Computed values

Formula	Case	Method	Remark	Result
freestanding ZrO2 membrane with (111) faces and 5 cation layers, derived from the monoclinic P21/c polymorph	per face and per 49 Å² cell: 4 O exchanged, each for 2 F	r2SCAN+rVV10	not checked against measurements	⟨M–O⟩ bond length of 3-coordinated surface O atoms 2.07 Å; mean Bader charge of 3-coordinate oxygen at the surface -1.28 e; ⟨M–O⟩ bond length of 4-coordinated surface O atoms 2.23 Å; mean Bader charge of 4-coordinate oxygen at the surface -1.35 e
freestanding (100)-oriented tetragonal HfO2 (P42/nmc) thin film with a thickness of 8 cation layers	indexing cell: 3.6 × 3.6 × 5.2 Å, adsorbates: none	r2SCAN+rVV10	not checked against measurements; the film left that phase as it relaxed, and what it became depends on the search	⟨M–O⟩ bond length of 3-coordinated surface O atoms 2.14 Å; mean Bader charge of 3-coordinate oxygen at the surface -1.31 e
freestanding Hf0.5Zr0.5O2 membrane with (111) faces and 2 cation layers, derived from the monoclinic P21/c polymorph	Hf and Zr ordered in alternating planes, 4 × (O → 2 F) per face per 49 Å² surface cell	r2SCAN+rVV10	not checked against measurements; it may have no barrier to the lower form; only metastable	average bond length of 3-fold coordinated O at the surface with the higher vacuum level 2.08 Å; average net Bader charge of O with 3 cation neighbors at the face with the higher E_vac -1.29 e; average bond length of 4-fold coordinated O at the surface with the higher vacuum level 2.22 Å; average net Bader charge of O with 4 cation neighbors at the face with the higher E_vac -1.34 e